Relaxed structures from a DFT study of Al(CH3)3 adsorbed on Al-terminated Al3Ta(110) precovered with 5.7 I per nm²

They can include metastable forms and reference structures, such as a clean host or a free molecule. Learned potentials proposed many of the starting structures, and made any amorphous part.

A slab (Al67C3H9I8Ta18), relaxed in rev-vdW-DF2 with the first 48 atoms held:
105
Lattice="10.8783 0 0 -2.7196 12.8247 0 0 0 27.5" pbc="T T F"
Al 1.36 2.138 6
Al 4.079 2.138 6
Al 6.799 2.138 6
Al 9.518 2.138 6
Al -1.36 6.412 6
Al 1.36 6.412 6
Al 4.079 6.412 6
Al 6.799 6.412 6
Al -1.36 10.687 6
Al 1.36 10.687 6
Al 4.079 10.687 6
Al 6.799 10.687 6
Al 0 0 7.36
Ta 2.72 0 7.36
Al 5.439 0 7.36
Ta 8.159 0 7.36
Ta 0 4.275 7.36
Al 2.72 4.275 7.36
Ta 5.439 4.275 7.36
Al 8.159 4.275 7.36
Al 0 8.55 7.36
Ta 2.72 8.55 7.36
Al 5.439 8.55 7.36
Ta 8.159 8.55 7.36
Al 1.36 2.138 8.72
Al 4.079 2.138 8.72
Al 6.799 2.138 8.72
Al 9.518 2.138 8.72
Al -1.36 6.412 8.72
Al 1.36 6.412 8.72
Al 4.079 6.412 8.72
Al 6.799 6.412 8.72
Al -1.36 10.687 8.72
Al 1.36 10.687 8.72
Al 4.079 10.687 8.72
Al 6.799 10.687 8.72
Ta 0 0 10.079
Al 2.72 0 10.079
Ta 5.439 0 10.079
Al 8.159 0 10.079
Al 0 4.275 10.079
Ta 2.72 4.275 10.079
Al 5.439 4.275 10.079
Ta 8.159 4.275 10.079
Ta 0 8.55 10.079
Al 2.72 8.55 10.079
Ta 5.439 8.55 10.079
Al 8.159 8.55 10.079
Al 1.345 2.141 11.449
Al 4.082 2.13 11.386
Al 6.797 2.14 11.409
Al 9.504 2.154 11.442
Al -1.348 6.421 11.424
Al 4.067 6.406 11.415
Al -1.36 10.69 11.407
Al 1.362 10.674 11.402
Al 4.088 10.666 11.407
Al 1.36 6.417 11.455
Al 6.804 6.416 11.456
Al 6.804 10.693 11.465
Ta 2.72 0.029 12.726
Ta 8.15 0.033 12.727
Ta -0.011 4.291 12.728
Ta 5.435 4.255 12.71
Ta 8.175 8.557 12.71
Al 5.431 0.021 12.938
Ta 2.73 8.521 12.885
Al 2.706 4.228 12.95
Al 8.146 4.298 13.043
Al -0.002 8.543 12.97
Al 5.478 8.543 13.009
Al -0.005 0.049 13.07
Al 4.18 10.822 14.022
Al 4.091 2.147 14.078
Al 6.807 2.132 14.104
Al 4.136 6.322 14.104
Al 9.481 6.426 14.119
Al -1.437 10.654 14.068
Al 1.306 10.764 14.082
Al 9.502 2.194 14.193
Al 6.809 6.433 14.244
Al 1.365 2.159 14.255
Al 1.336 6.298 14.262
Al 6.817 10.696 14.25
I 3.062 9.297 15.908
C 1.466 2.165 16.331
H 1.033 3.172 16.434
I 3.121 5.483 16.436
I -0.248 11.152 16.435
H 0.817 1.287 16.473
I 5.339 1.631 16.473
I -0.331 7.069 16.479
H 2.485 2.049 16.715
I 6.751 6.536 16.831
I 6.633 10.94 16.833
I 9.006 2.689 17.001
Al 0.466 2.369 18.355
H 0.698 4.948 18.597
H -2.439 12.617 18.651
C 0.913 4.065 19.216
C 0.567 0.65 19.276
H 1.979 4.097 19.496
H 1.595 0.478 19.639
H 0.33 4.163 20.147
H -0.092 0.652 20.16

A slab (Al67C3H9I8Ta18), relaxed in rev-vdW-DF2 with the first 48 atoms held:
105
Lattice="10.8783 0 0 -2.7196 12.8247 0 0 0 27.5" pbc="T T F"
Al 1.36 2.138 6
Al 4.079 2.138 6
Al 6.799 2.138 6
Al 9.518 2.138 6
Al -1.36 6.412 6
Al 1.36 6.412 6
Al 4.079 6.412 6
Al 6.799 6.412 6
Al -1.36 10.687 6
Al 1.36 10.687 6
Al 4.079 10.687 6
Al 6.799 10.687 6
Al 0 0 7.36
Ta 2.72 0 7.36
Al 5.439 0 7.36
Ta 8.159 0 7.36
Ta 0 4.275 7.36
Al 2.72 4.275 7.36
Ta 5.439 4.275 7.36
Al 8.159 4.275 7.36
Al 0 8.55 7.36
Ta 2.72 8.55 7.36
Al 5.439 8.55 7.36
Ta 8.159 8.55 7.36
Al 1.36 2.138 8.72
Al 4.079 2.138 8.72
Al 6.799 2.138 8.72
Al 9.518 2.138 8.72
Al -1.36 6.412 8.72
Al 1.36 6.412 8.72
Al 4.079 6.412 8.72
Al 6.799 6.412 8.72
Al -1.36 10.687 8.72
Al 1.36 10.687 8.72
Al 4.079 10.687 8.72
Al 6.799 10.687 8.72
Ta 0 0 10.079
Al 2.72 0 10.079
Ta 5.439 0 10.079
Al 8.159 0 10.079
Al 0 4.275 10.079
Ta 2.72 4.275 10.079
Al 5.439 4.275 10.079
Ta 8.159 4.275 10.079
Ta 0 8.55 10.079
Al 2.72 8.55 10.079
Ta 5.439 8.55 10.079
Al 8.159 8.55 10.079
Al 4.076 2.127 11.393
Al 6.798 2.141 11.408
Al 9.51 2.152 11.446
Al -1.349 6.413 11.428
Al 1.361 6.411 11.448
Al 4.071 6.406 11.412
Al -1.364 10.698 11.391
Al 1.358 10.683 11.366
Al 4.089 10.672 11.404
Al 1.35 2.138 11.451
Al 6.804 6.41 11.456
Al 6.805 10.695 11.474
Ta 8.152 0.032 12.732
Ta -0.009 4.296 12.732
Ta 5.432 4.255 12.698
Ta 8.173 8.539 12.704
Ta 2.714 0.031 12.859
Al 5.445 0.037 12.94
Al 2.709 4.257 12.928
Al 0.003 8.5 12.948
Ta 2.738 8.503 12.87
Al 8.146 4.302 13.041
Al 5.482 8.529 13.031
Al 10.853 0.062 13.064
Al -1.476 10.575 13.979
Al 1.391 10.675 13.966
Al 4.196 10.809 14.011
Al 4.109 2.2 14.088
Al 6.813 2.153 14.099
Al 4.144 6.316 14.109
Al 9.485 6.42 14.143
Al 1.344 2.24 14.247
Al 9.494 2.201 14.199
Al 1.331 6.307 14.258
Al 6.809 6.407 14.252
Al 6.806 10.699 14.269
I 2.989 9.386 15.944
I -0.124 11.832 15.96
C 1.474 2.347 16.316
H 0.986 3.331 16.392
H 0.861 1.45 16.493
I 5.332 1.739 16.499
I 3.068 5.586 16.454
I -0.373 7.281 16.472
H 2.496 2.299 16.708
I 6.772 6.37 16.844
I 6.816 10.833 16.866
I 9.003 2.575 17.033
Al 0.49 2.469 18.352
H 0.535 5.055 18.59
H -2.252 12.707 18.6
C 0.77 0.739 19.218
C 0.805 4.192 19.216
H 1.836 0.614 19.477
H 1.861 4.301 19.512
H 0.203 4.251 20.138
H 0.202 0.68 20.161

A slab (Al67C3H9I8Ta18), relaxed in rev-vdW-DF2 with the first 48 atoms held:
105
Lattice="10.8783 0 0 -2.7196 12.8247 0 0 0 27.5" pbc="T T F"
Al 1.36 2.138 6
Al 4.079 2.138 6
Al 6.799 2.138 6
Al 9.518 2.138 6
Al -1.36 6.412 6
Al 1.36 6.412 6
Al 4.079 6.412 6
Al 6.799 6.412 6
Al -1.36 10.687 6
Al 1.36 10.687 6
Al 4.079 10.687 6
Al 6.799 10.687 6
Al 0 0 7.36
Ta 2.72 0 7.36
Al 5.439 0 7.36
Ta 8.159 0 7.36
Ta 0 4.275 7.36
Al 2.72 4.275 7.36
Ta 5.439 4.275 7.36
Al 8.159 4.275 7.36
Al 0 8.55 7.36
Ta 2.72 8.55 7.36
Al 5.439 8.55 7.36
Ta 8.159 8.55 7.36
Al 1.36 2.138 8.72
Al 4.079 2.138 8.72
Al 6.799 2.138 8.72
Al 9.518 2.138 8.72
Al -1.36 6.412 8.72
Al 1.36 6.412 8.72
Al 4.079 6.412 8.72
Al 6.799 6.412 8.72
Al -1.36 10.687 8.72
Al 1.36 10.687 8.72
Al 4.079 10.687 8.72
Al 6.799 10.687 8.72
Ta 0 0 10.079
Al 2.72 0 10.079
Ta 5.439 0 10.079
Al 8.159 0 10.079
Al 0 4.275 10.079
Ta 2.72 4.275 10.079
Al 5.439 4.275 10.079
Ta 8.159 4.275 10.079
Ta 0 8.55 10.079
Al 2.72 8.55 10.079
Ta 5.439 8.55 10.079
Al 8.159 8.55 10.079
Al 1.348 2.132 11.41
Al 6.809 2.14 11.422
Al 9.52 2.133 11.437
Al -1.355 6.404 11.41
Al 1.361 6.397 11.386
Al 6.795 6.399 11.405
Al -1.356 10.693 11.437
Al 4.079 10.698 11.414
Al 6.784 10.691 11.395
Al 4.074 2.144 11.456
Al 4.074 6.406 11.459
Al 1.37 10.705 11.451
Ta 2.709 0.011 12.694
Ta 5.448 4.275 12.697
Ta 8.149 8.543 12.693
Ta 8.152 0.022 12.841
Ta 2.716 8.555 12.826
Ta -0.001 4.245 12.861
Al -2.708 12.786 12.925
Al 5.403 0.056 13.014
Al 2.746 4.245 12.963
Al 8.149 4.294 12.955
Al 5.436 8.481 13.004
Al -0.025 8.64 13.044
Al 1.392 6.515 13.971
Al 3.962 10.607 14.036
Al 6.912 10.552 14.011
Al 1.419 2.041 14.093
Al 6.73 2.222 14.129
Al 6.744 6.359 14.089
Al 9.434 6.521 14.093
Al 9.494 2.128 14.215
Al 4.069 2.155 14.245
Al 4.095 6.312 14.235
Al -1.336 10.739 14.209
Al 1.304 10.799 14.198
I 5.49 11.965 15.765
I 0.357 4.965 15.855
Al 3.076 8.204 16.009
H 3.821 4.992 16.117
C 3.984 6.075 16.277
I 0.208 1.362 16.394
I 7.852 6.606 16.517
I 7.583 2.751 16.557
H 0.458 8.291 16.615
H 5.599 8.9 16.598
I 1.88 11.536 16.635
H 4.986 6.179 16.715
I 3.774 2.452 16.837
I -1.86 10.425 16.751
H 3.249 6.291 17.071
C 1.417 8.069 17.107
C 4.608 8.897 17.073
H 4.408 9.89 17.496
H 1.322 7.086 17.594
H 4.661 8.191 17.922
H 1.538 8.818 17.907

A slab (Al67C3H9I8Ta18), relaxed in rev-vdW-DF2 with the first 48 atoms held:
105
Lattice="10.8783 0 0 -2.7196 12.8247 0 0 0 27.5" pbc="T T F"
Al 1.36 2.138 6
Al 4.079 2.138 6
Al 6.799 2.138 6
Al 9.518 2.138 6
Al -1.36 6.412 6
Al 1.36 6.412 6
Al 4.079 6.412 6
Al 6.799 6.412 6
Al -1.36 10.687 6
Al 1.36 10.687 6
Al 4.079 10.687 6
Al 6.799 10.687 6
Al 0 0 7.36
Ta 2.72 0 7.36
Al 5.439 0 7.36
Ta 8.159 0 7.36
Ta 0 4.275 7.36
Al 2.72 4.275 7.36
Ta 5.439 4.275 7.36
Al 8.159 4.275 7.36
Al 0 8.55 7.36
Ta 2.72 8.55 7.36
Al 5.439 8.55 7.36
Ta 8.159 8.55 7.36
Al 1.36 2.138 8.72
Al 4.079 2.138 8.72
Al 6.799 2.138 8.72
Al 9.518 2.138 8.72
Al -1.36 6.412 8.72
Al 1.36 6.412 8.72
Al 4.079 6.412 8.72
Al 6.799 6.412 8.72
Al -1.36 10.687 8.72
Al 1.36 10.687 8.72
Al 4.079 10.687 8.72
Al 6.799 10.687 8.72
Ta 0 0 10.079
Al 2.72 0 10.079
Ta 5.439 0 10.079
Al 8.159 0 10.079
Al 0 4.275 10.079
Ta 2.72 4.275 10.079
Al 5.439 4.275 10.079
Ta 8.159 4.275 10.079
Ta 0 8.55 10.079
Al 2.72 8.55 10.079
Ta 5.439 8.55 10.079
Al 8.159 8.55 10.079
Al 4.083 2.131 11.406
Al 6.802 2.137 11.408
Al 9.516 2.147 11.421
Al -1.349 6.425 11.419
Al 1.356 6.413 11.446
Al 4.062 6.398 11.423
Al 1.355 10.674 11.398
Al 4.079 10.675 11.374
Al 6.808 10.7 11.404
Al 1.358 2.137 11.464
Al 6.795 6.412 11.454
Al -1.361 10.695 11.466
Ta 2.739 0.015 12.712
Ta -0.009 4.288 12.715
Ta 5.439 4.263 12.716
Ta 8.159 8.546 12.702
Al 5.443 0.034 12.945
Ta 8.171 0.053 12.881
Ta 2.712 8.493 12.876
Al 0.036 0.05 13.033
Al 2.704 4.215 12.972
Al 8.148 4.338 13.013
Al -0.024 8.546 12.99
Al 5.451 8.483 12.987
Al 6.913 10.569 14.009
Al 4.099 10.683 13.976
Al 1.263 10.795 14.008
Al 4.063 2.13 14.1
Al 6.76 2.216 14.113
Al 9.534 2.287 14.131
Al 4.124 6.298 14.146
Al 9.483 6.418 14.119
Al 1.318 6.284 14.247
Al 6.807 6.437 14.235
Al 1.377 2.118 14.296
Al -1.354 10.709 14.252
I 2.615 9.421 15.942
I 5.672 11.993 15.953
C 1.298 2.096 16.388
H 0.963 3.144 16.448
H 0.566 1.276 16.456
I 5.235 1.606 16.508
I 3.066 5.475 16.469
I -0.435 6.988 16.518
I 6.511 7.217 16.72
H 2.277 1.875 16.825
I 8.851 3.072 16.847
I -1.271 10.992 16.846
Al 0.184 2.389 18.322
H 7.487 12.768 18.594
H 0.754 4.903 18.664
C 10.666 0.709 19.235
C 0.831 3.98 19.256
H 1.885 3.857 19.554
H 0.701 0.267 19.667
H 9.974 0.91 20.07
H 0.247 4.126 20.179

A slab (Al67C3H9I8Ta18), relaxed in rev-vdW-DF2 with the first 48 atoms held:
105
Lattice="10.8783 0 0 -2.7196 12.8247 0 0 0 27.5" pbc="T T F"
Al 1.36 2.138 6
Al 4.079 2.138 6
Al 6.799 2.138 6
Al 9.518 2.138 6
Al -1.36 6.412 6
Al 1.36 6.412 6
Al 4.079 6.412 6
Al 6.799 6.412 6
Al -1.36 10.687 6
Al 1.36 10.687 6
Al 4.079 10.687 6
Al 6.799 10.687 6
Al 0 0 7.36
Ta 2.72 0 7.36
Al 5.439 0 7.36
Ta 8.159 0 7.36
Ta 0 4.275 7.36
Al 2.72 4.275 7.36
Ta 5.439 4.275 7.36
Al 8.159 4.275 7.36
Al 0 8.55 7.36
Ta 2.72 8.55 7.36
Al 5.439 8.55 7.36
Ta 8.159 8.55 7.36
Al 1.36 2.138 8.72
Al 4.079 2.138 8.72
Al 6.799 2.138 8.72
Al 9.518 2.138 8.72
Al -1.36 6.412 8.72
Al 1.36 6.412 8.72
Al 4.079 6.412 8.72
Al 6.799 6.412 8.72
Al -1.36 10.687 8.72
Al 1.36 10.687 8.72
Al 4.079 10.687 8.72
Al 6.799 10.687 8.72
Ta 0 0 10.079
Al 2.72 0 10.079
Ta 5.439 0 10.079
Al 8.159 0 10.079
Al 0 4.275 10.079
Ta 2.72 4.275 10.079
Al 5.439 4.275 10.079
Ta 8.159 4.275 10.079
Ta 0 8.55 10.079
Al 2.72 8.55 10.079
Ta 5.439 8.55 10.079
Al 8.159 8.55 10.079
Al 1.363 2.14 11.425
Al 4.084 2.129 11.422
Al 6.8 2.131 11.416
Al 9.519 2.14 11.418
Al 1.35 6.424 11.428
Al 6.808 6.409 11.422
Al -1.361 10.672 11.42
Al 1.356 10.684 11.414
Al 6.797 10.67 11.405
Al 4.081 6.421 11.453
Al 9.512 6.417 11.454
Al 4.084 10.689 11.459
Ta 2.719 0.015 12.718
Ta 8.168 0.032 12.719
Ta 0.002 4.286 12.725
Ta 5.438 4.27 12.708
Ta 2.71 8.569 12.712
Al 8.16 4.249 12.95
Ta 8.154 8.516 12.887
Al 0.009 0.044 12.957
Al 5.445 0 12.986
Al 0.007 8.547 12.977
Al 5.407 8.549 13.011
Al 2.726 4.307 13.09
Al 6.7 10.814 14.02
Al 4.051 2.145 14.13
Al 6.809 2.138 14.131
Al 9.506 2.145 14.134
Al 1.368 2.157 14.144
Al 6.747 6.314 14.132
Al 1.408 6.435 14.122
Al 1.433 10.662 14.105
Al -1.282 10.787 14.116
Al 4.071 6.434 14.211
Al -1.321 6.302 14.269
Al 4.074 10.7 14.255
I 7.905 9.324 15.899
I 7.905 5.423 16.416
I -0.059 1.768 16.503
I 5.41 1.992 16.493
I 0.46 6.994 16.519
I 0.362 11.112 16.502
I 4.379 7.032 16.769
I 4.375 11.083 16.809
H 2.717 3.898 17.162
C 2.562 3.928 18.255
H 1.499 4.164 18.421
H 2.74 2.905 18.629
H 6.075 4.077 18.865
Al 3.752 5.25 19.132
C 5.597 4.731 19.611
H 2.035 7.161 19.599
H 6.252 5.604 19.762
C 2.928 6.76 20.104
H 3.623 7.598 20.269
H 5.59 4.173 20.564
H 2.602 6.417 21.102

A slab (Al66I8Ta18), relaxed in rev-vdW-DF2 with the first 48 atoms held:
92
Lattice="10.8783 0 0 -2.7196 12.8247 0 0 0 27.5" pbc="T T F"
Al 1.36 2.138 6
Al 4.079 2.138 6
Al 6.799 2.138 6
Al 9.518 2.138 6
Al -1.36 6.412 6
Al 1.36 6.412 6
Al 4.079 6.412 6
Al 6.799 6.412 6
Al -1.36 10.687 6
Al 1.36 10.687 6
Al 4.079 10.687 6
Al 6.799 10.687 6
Al 0 0 7.36
Ta 2.72 0 7.36
Al 5.439 0 7.36
Ta 8.159 0 7.36
Ta 0 4.275 7.36
Al 2.72 4.275 7.36
Ta 5.439 4.275 7.36
Al 8.159 4.275 7.36
Al 0 8.55 7.36
Ta 2.72 8.55 7.36
Al 5.439 8.55 7.36
Ta 8.159 8.55 7.36
Al 1.36 2.138 8.72
Al 4.079 2.138 8.72
Al 6.799 2.138 8.72
Al 9.518 2.138 8.72
Al -1.36 6.412 8.72
Al 1.36 6.412 8.72
Al 4.079 6.412 8.72
Al 6.799 6.412 8.72
Al -1.36 10.687 8.72
Al 1.36 10.687 8.72
Al 4.079 10.687 8.72
Al 6.799 10.687 8.72
Ta 0 0 10.079
Al 2.72 0 10.079
Ta 5.439 0 10.079
Al 8.159 0 10.079
Al 0 4.275 10.079
Ta 2.72 4.275 10.079
Al 5.439 4.275 10.079
Ta 8.159 4.275 10.079
Ta 0 8.55 10.079
Al 2.72 8.55 10.079
Ta 5.439 8.55 10.079
Al 8.159 8.55 10.079
Al 1.358 2.135 11.398
Al 6.812 2.147 11.432
Al 9.518 2.142 11.43
Al -1.349 6.422 11.444
Al 1.367 6.409 11.422
Al 4.073 6.404 11.447
Al 6.788 6.415 11.43
Al 1.352 10.673 11.406
Al 4.081 10.688 11.377
Al 6.801 10.694 11.399
Al 4.094 2.139 11.451
Al -1.367 10.687 11.47
Ta 2.714 0.018 12.723
Ta 0.016 4.28 12.715
Ta 5.453 4.275 12.73
Ta 8.146 8.534 12.708
Ta 8.16 0.043 12.869
Al 2.735 4.246 12.937
Ta 2.702 8.492 12.885
Al 5.426 0.073 12.991
Al 8.178 4.322 12.971
Al -0.037 8.536 13.018
Al 5.436 8.486 12.961
Al -2.703 12.814 13.014
Al 1.368 2.153 14.023
Al 6.901 10.56 14.007
Al 4.046 10.675 13.98
Al 1.249 10.803 14.022
Al 9.585 2.231 14.149
Al 4.058 2.169 14.228
Al 6.783 2.261 14.186
Al 1.315 6.3 14.159
Al 6.823 6.396 14.152
Al 9.512 6.418 14.223
Al 4.125 6.285 14.26
Al -1.37 10.703 14.274
I 5.547 11.889 15.942
I 2.46 9.365 15.961
I 2.558 5.431 16.426
I 8.329 2.854 16.482
I 5.97 7.188 16.538
I 4.524 1.511 16.717
I -0.998 6.888 16.749
I -1.444 11.12 16.836
